Calculated properties

Q: What does DFT (r2SCAN) give for a Zn atom (bonded to 4 O; 3.92 Å from the defect) at an O vacancy (charge 0; the missing O was bonded to 2 In and 1 Ga; nearest metals Ga at 1.1 Å, In at 2.0 Å, In at 3.0 Å, Zn at 3.2 Å and In at 3.6 Å) in melt-quenched amorphous InGaZnO4 (quench rate 270 K/ps) (remark: not checked against measurements; a learned potential made the glass; includes a lasting rearrangement of the glass; with the core hole its sign may differ)?
A: The initial-state Zn 1s core-level binding energy shift relative to the Zn average in the defect-free film is -0.36 eV and the defect-induced initial-state shift in the Zn 1s binding energy of the same atom is -0.09 eV.